Computed values

crystal & symmetry & functional & result \\
\hline
B2 O6 Pa1 Rb2 & R-3m, rhombohedral & r2SCAN meta-GGA & modulus of the boron nuclear quadrupole coupling e²Qq/h 2.60 MHz; highest B NQR frequency 1.30 MHz; zz component of the O electric-field-gradient tensor in its principal axis system -5.84 ×10²¹ V/m²; η$_Q$(O) 0.78; modulus of the oxygen nuclear quadrupole coupling e²Qq/h 3.62 MHz; highest O NQR frequency 0.992 MHz \\
α1-chromium(II) diphosphate & - & r²SCAN+U & per-atom electron population of the occupied Cr(3d) states 4.4; occupied Cr 3d band center relative to the valence band maximum -1.75 eV; per-atom electron population of the occupied P(3p) states 1.0; occupied P 3p band center relative to the valence band maximum -7.82 eV; per-atom electron population of the occupied O(2p) states 4.9; occupied O 2p band center relative to the valence band maximum -5.71 eV \\
NaCu3Ru4O12 & Im-3 & HSE06 hybrid DFT & theoretical E$_g$ (one spin channel) 2.83 eV \\
B2 Ca1 Ir1 Ru1 & I-4m2, tetragonal & r2SCAN meta-GGA & σ$_{abs}$/V for a small spherical nanoparticle in water at λ = 400–700 nm 13 μm²/μm³; σ$_{abs}$/V for a small spherical nanoparticle in water at λ = 700–1350 nm 6.7 μm²/μm³ \\
cubic lanthanum oxyfluoride & F-43m, cubic & r2SCAN meta-GGA & minimum La–F interatomic distance 2.49 Å; minimum La–O interatomic distance 2.49 Å \\
Nb5 Ta7 & Cmmm, orthorhombic & r2SCAN meta-GGA & cell volume per atom 18.0 Å^3/atom \\
Ba4 Ir1 Se1 & C2/m, monoclinic & r²SCAN+rVV10 & Ba 5d partial density of states at the Fermi level per eV per Ba atom 0.48; Ir 5d partial density of states at the Fermi level per eV per Ir atom 0.089; Se 4p partial density of states at the Fermi level per eV per Se atom 0.10 \\
Au1 Cs1 S2 Zn1 & Cmme, orthorhombic & r²SCAN+rVV10 shifted to the HSE06 gap & n (E ∥ a, λ = 589 nm) 2.59; n (E ∥ b, λ = 589 nm) 2.26; index of refraction for c-polarized light (589 nm) 2.47 \\
Cu1 Ni14 Ta1 & P4/mmm, tetragonal & r2SCAN meta-GGA & average volume of tantalum atoms by Bader partitioning 12.2 Å3; average volume of nickel atoms by Bader partitioning 10.9 Å3; average volume of copper atoms by Bader partitioning 10.6 Å3 \\
Li8 Po1 Sb2 & Immm, orthorhombic & r²SCAN with spin–orbit coupling & valence-band spin splitting 0.00 meV; k-linear spin-splitting coefficient of the valence band 0.00 eV Å; spin-splitting energy ΔE (CB) 0.00 meV; spin-splitting strength α in the conduction band 0.00 eV Å \\
Ga1 Mg5 Rh6 & Immm, orthorhombic & r2SCAN meta-GGA & average Mg Bader charge 1.59 e; average Rh Bader charge -1.40 e; average Ga Bader charge 0.47 e \\
Ga1 Pt1 Sc1 Zr1 & Amm2, orthorhombic & r2SCAN meta-GGA & per-atom electron population of the occupied Ga(4s) states 1.2; mean energy of the filled gallium 4s states measured from the Fermi level -6.73 eV; per-atom electron population of the occupied Ga(4p) states 2.6; mean energy of the filled gallium 4p states measured from the Fermi level -2.43 eV \\
Ba2 In5 Sn1 Sr3 & P-6m2, hexagonal & r2SCAN meta-GGA & free-carrier plasma frequency 1.94 eV; rms band velocity at the Fermi level 3.84 ×10⁵ m/s; product of resistivity and mean free path 53.6 ×10⁻¹⁶ Ω m²; lowest Drude plasma frequency 1.20 eV; maximum plasma frequency 2.22 eV; resistivity–mean free path product along the best axis 42.5 ×10⁻¹⁶ Ω m² \\
N4 Y3 Zr1 & Cmmm, orthorhombic & r2SCAN meta-GGA & average volume of yttrium atoms by Bader partitioning 12.8 Å3; average volume of zirconium atoms by Bader partitioning 11.9 Å3; average volume of nitrogen atoms by Bader partitioning 15.1 Å3 \\
Ga4 O9 V2 & P-3c1, trigonal & r²SCAN+U & per-atom electron population of the occupied O(2p) states 5.0; occupied O 2p band center relative to the valence band maximum -4.33 eV \\
Sc4Pt3Zn & R-3m & r2SCAN meta-GGA & reflection dip wavelength λ$_{dip}$ 450 nm; R at the reflectance dip 24 % \\